Simulation summary

PET-OMAD-S (machine-learned potential) gives the (010) surface of Ge9C [Cm] (5.8 Å film) a surface energy per unit area of 0.95 J m⁻².

vdW-DF3-opt2 gives β-MoB(100) [No. 63] (9.4 Å thick film) (remark: doubtful: it includes the strain energy of another functional's geometry) a surface energy per unit area of 4.07 J m⁻².

PBEsol gives NaAlSe2(100) [No. 140] (3.8 Å thick film) a surface energy per unit area of 0.19 J m⁻².

HSE03 predicts that the (100) surface of CaRuCuSi2 [I-4m2] (11.9 Å film) (remark: doubtful: it includes the strain energy of another functional's geometry) has a surface energy per unit area of 1.46 J m⁻².

AM05 predicts that Ba5Sr2Au2(11-20) [No. 164] (8.9 Å thick film) (remark: doubtful: it includes the strain energy of another functional's geometry) has a surface energy per unit area of 0.54 J m⁻².

LDA gives PdAu2(11-20) [No. 166] (4.3 Å thick film) (remark: doubtful: it includes the strain energy of another functional's geometry) a surface energy per unit area of 1.97 J m⁻².

optB88-vdW gives the (010) surface of Ca4AuSnN2 [Amm2] (3.5 Å film) (remark: doubtful: it includes the strain energy of another functional's geometry) a surface energy per unit area of 0.97 J m⁻².

PET-OMat-S (machine-learned potential) gives Au3In4Sb2(100) [No. 71] (9.3 Å thick film) a surface energy per unit area of 0.35 J m⁻².